| Compound | Symmetry | Case | Functional | Formation energy per atom [eV atom⁻¹] |
|---|---|---|---|---|
| Au5SbS4 | P4/mmm | - | r²SCAN+rVV10 | 0.02 |
| Cl₂F₄K₂Re | Cmc2₁ | - | r²SCAN | -2.35 |
| Fe₁₁Nb₅WZr₂ | P6̄m2 | - | r²SCAN | -0.03 |
| Fe₄LuP₂ | P4₂/mnm | spin polarization neglected | r²SCAN | -0.42 |
| Mg17Mn3V5O25 | Cm | - | r²SCAN+U | -2.73 |
| FePdW₂ | P4/mmm | - | r²SCAN | 0.18 |
| Mn₂Nb₂₀O₁₇ | I4/mmm | - | r²SCAN | -1.89 |
| Co₂O₈Si₃ | I2₁2₁2₁ | - | r²SCAN | -2.39 |